Calculated properties

compound & case & method & result \\
\hline
an intermediate of the gas-phase silylation IrCl3 + SiH2Cl2 → Ir(SiHCl2)Cl2 + HCl & triplet, whose only reacting bonds are the old Ir-Cl and the new Ir-Si & ωB97X-D3(BJ) & H-Cl distance (bond that the reaction forms) 2.54 Å; H-Cl Mayer bond order (bond that the reaction forms) 0.03 \\
WCl$_{6}$ + PH$_{3}$ → W(PH$_{2}$)Cl$_{5}$ + HCl TS (protolysis, gas phase) & along the singlet reaction coordinate & ωB97X-D3(BJ) & H-Cl distance (forming bond) 1.42 Å; H-Cl Mayer bond order (forming bond) 0.65 \\
reaction of ReCl$_{5}$ with SiH$_{2}$Cl$_{2}$ to form Re(SiHCl$_{2}$)Cl$_{4}$ and HCl in the gas phase & - & ωB97X-D3(BJ) & H-Cl distance (new bond in the second product) 1.28 Å; H-Cl Mayer bond order (new bond in the second product) 0.99 \\
homogeneous gas-phase protolytic reaction between RhCl2I and HI producing RhClI2 and HCl & - & ωB97X-D3(BJ) & H-Cl distance (new bond in the second product) 1.28 Å; H-Cl Mayer bond order (new bond in the second product) 0.99 \\
transition state of the gas-phase protolysis Mo((CH3)3CN)2Cl2 + N2H4 → Mo((CH3)3CN)2(NH2NH)Cl + HCl & step 1 of the 2-step singlet mechanism & ωB97X-D3(BJ) & H-Cl distance (bond that the reaction forms) 1.91 Å; H-Cl Mayer bond order (bond that the reaction forms) 0.30 \\
WCl$_{2}$I$_{3}$ + HI → WClI$_{4}$ + HCl TS (protolysis, gas phase) & on the S = 1/2 spin surface & ωB97X-D3(BJ) & H-Cl distance (forming bond) 1.70 Å; H-Cl Mayer bond order (forming bond) 0.31 \\
entrance-channel complex of the gas-phase Zr(CH$_{3}$O)$_{2}$Cl$_{2}$ + CH$_{3}$OH → Zr(CH$_{3}$O)$_{3}$Cl + HCl protolysis & multiplicity = 1 & ωB97X-D3(BJ) & H-Cl distance (bond that the reaction forms) 2.65 Å; H-Cl Mayer bond order (bond that the reaction forms) 0.02 \\
gas-phase protolysis transition state [ZrCl$_{4}$···HN(CH$_{3}$)$_{2}$]‡ leading to Zr(N(CH$_{3}$)$_{2}$)Cl$_{3}$ + HCl & along the singlet reaction coordinate & ωB97X-D3(BJ) & H-Cl distance (forming bond) 1.31 Å; H-Cl Mayer bond order (forming bond) 0.86 \\
entrance-channel complex of the gas-phase TaCl$_{5}$ + PH$_{3}$ → Ta(PH$_{2}$)Cl$_{4}$ + HCl protolysis & multiplicity = 1 & ωB97X-D3(BJ) & H-Cl distance (bond that the reaction forms) 3.25 Å; H-Cl Mayer bond order (bond that the reaction forms) 0.00 \\
MoOCl$_{2}$F$_{2}$ + HF → MoOClF$_{3}$ + HCl TS (protolysis, gas phase) & along the singlet reaction coordinate & ωB97X-D3(BJ) & H-Cl distance (forming bond) 1.58 Å; H-Cl Mayer bond order (forming bond) 0.46 \\
Ta(NH$_{2}$)Cl$_{4}$ + NH$_{3}$ → Ta(NH$_{2}$)$_{2}$Cl$_{3}$ + HCl TS (protolysis, gas phase) & along the singlet reaction coordinate & ωB97X-D3(BJ) & H-Cl distance (forming bond) 1.33 Å; H-Cl Mayer bond order (forming bond) 0.84 \\